a learned potential gives amorphous SiO2-Al2O3 (molar ratio 88.9:11.1) a ρ_mass of 2.248 g/cc, a number density of 67.38 atoms/nm³ and a mean cation coordination number of 4.016.

r2SCAN gives amorphous Co64B17Fe10C9 (remark: a learned potential made the glass) a mass density ρm of 8.046 g/cc, an average coordination number Z of 11.7, an average bond length d_avg of 2.378 Å and a formation energy E_f of 0.112 eV/atom.

r²SCAN+rVV10 gives amorphous Se54Sb41As5 (remark: a learned potential made the glass) a mass density ρm of 5.266 g/cc, a Young's modulus E of 20.8 GPa, an average coordination number Z of 2.54, an average bond length d_avg of 2.650 Å and a formation energy E_f of -0.153 eV/atom.

r²SCAN+rVV10 gives amorphous SiO2-Al2O3-CaO (molar ratio 78.4:13.6:8) (remark: a learned potential made the glass) a mass density ρm of 2.496 g/cc, a Young's modulus E of 77.2 GPa, a mean cation coordination number of 4.19, an average bond length d_avg of 1.744 Å and a formation energy E_f of -3.04 eV/atom.

r2SCAN gives amorphous Co43Fe27B22Mo8 (remark: a learned potential made the glass) a mass density ρm of 8.116 g/cc, an average coordination number Z of 12.2, an average bond length d_avg of 2.454 Å and a formation energy E_f of 0.0301 eV/atom.

r2SCAN predicts that amorphous Co60Fe26B14 (remark: a learned potential made the glass) has a mass density ρm of 8.181 g/cc, an average coordination number Z of 12.3, an average bond length d_avg of 2.461 Å and a formation energy E_f of 0.0409 eV/atom.

r²SCAN+rVV10 gives amorphous Si70Al18B12 oxide (remark: a learned potential made the glass) a mass density ρm of 2.242 g/cc, a Young's modulus E of 66.7 GPa, a mean cation coordination number of 3.90, an average bond length d_avg of 1.623 Å and a formation energy E_f of -2.93 eV/atom.

a learned potential predicts that amorphous S55As27Si18 has a ρ_mass of 2.386 g/cc, a number density of 33.49 atoms/nm³ and a MCN of 2.64.